Computed values

GGA-PBEsol run on a-Al5Mo, structure obtained by quenching the liquid (remark: a learned potential made the glass) finished: typical distance from Mo to the nearest Mo = 3.23 Å, typical distance from Mo to the nearest Al = 2.58 Å, typical distance from Al to the nearest Al = 2.63 Å
GGA-PBEsol run on Al-Mo compound Al8Mo3 in #12, randomly distributed Mo vacancies, Mo-site fraction 22%, overall site fraction 6.1/100 finished: typical distance from Mo to the nearest Mo = 3.36 Å, typical distance from Mo to the nearest Al = 2.55 Å, typical distance from Al to the nearest Al = 2.65 Å
GGA-PBEsol run on MoSi2 in I4/mmm, randomly placed Si atoms on Mo sites, 12.2 per 100 lattice sites, or 37% of the Mo sites (remark: the lattice partly rebuilt itself on relaxing) finished: typical distance from Mo to the nearest Mo = 3.18 Å, typical distance from Mo to the nearest Si = 2.55 Å, typical distance from Si to the nearest Si = 2.47 Å
GGA-PBEsol run on ruthenium aluminide (RuAl) in #221, Mo randomly substituted for Al, Al-site fraction 12%, overall site fraction 6.1/100 finished: typical distance from Mo to the nearest Mo = 3.85 Å, typical distance from Mo to the nearest Al = 2.96 Å, typical distance from Mo to the nearest Ru = 2.53 Å, typical distance from Al to the nearest Al = 2.96 Å, typical distance from Al to the nearest Ru = 2.57 Å, typical distance from Ru to the nearest Ru = 2.97 Å